{"formula": "amorphous Ga-Zn oxide (Ga:Zn = 1:2)", "case": "Zn atom (neighbours O at 1.83, 1.85 and 1.94 Å; nearest metal Zn at 2.86 Å; 2.7 Å from the defect) at an O vacancy (charge +2; the missing O was bonded to 1 Ga and 3 Zn; nearest metals Zn at 2.3 Å, Zn at 2.4 Å, Zn at 2.7 Å, Ga at 3.0 Å and Ga at 3.5 Å)", "xc": "DFT (r2SCAN)", "remark": "such values missed their lab check; a learned potential made the glass", "QCC C_Q for Zn-67 [MHz]": 58.2, "asymmetry parameter of the nuclear quadrupole interaction": 0.37}
{"formula": "amorphous In-Ga-Zn oxide (In:Ga:Zn = 2:1:2)", "case": "Zn atom (bonded to 4 O; 3.53 Å from the defect) at an O vacancy holding one H (charge -1; as H on metal; the missing O was bonded to 2 In and 2 Zn; nearest metals In at 2.0 Å, Zn at 2.0 Å, In at 2.1 Å, Zn at 2.3 Å and Ga at 3.4 Å)", "xc": "LAK on r2SCAN geometries", "remark": "such values missed their lab check; a learned potential made the glass; it may ionize in a larger cell; metals trap two of the electrons, and in HSE06 such forms are almost never as stable as charge +1", "QCC C_Q for Zn-67 [MHz]": -9.4}
{"formula": "amorphous In-Zn oxide (In:Zn = 1:2)", "case": "Zn atom (bonded to 4 O; 2.62 Å from the defect) at interstitial H (charge -1; as H on metal; nearest metals Zn at 1.6 Å, In at 1.9 Å, Zn at 2.1 Å, Zn at 2.6 Å and Zn at 3.2 Å)", "xc": "LAK on r2SCAN geometries", "remark": "such values missed their lab check; a learned potential made the glass; usually not the lowest form at this charge", "QCC C_Q for Zn-67 [MHz]": 17.5}
{"formula": "amorphous multicomponent oxide with In, Ga and Zn cations in a mole ratio of 2:1:3", "case": "Zn atom (bonded to 4 O; 3.67 Å from the defect) at an O vacancy with one H 3.7 Å away (charge +1; as H on metal; the missing O was bonded to 3 In and 2 Zn; the metals nearest to the vacant site are Zn at 2.2 Å, In at 2.2 Å, In at 2.3 Å, In at 2.5 Å and Zn at 2.5 Å)", "xc": "LAK on r2SCAN geometries", "remark": "such values missed their lab check; a learned potential made the glass", "QCC C_Q for Zn-67 [MHz]": 26.3}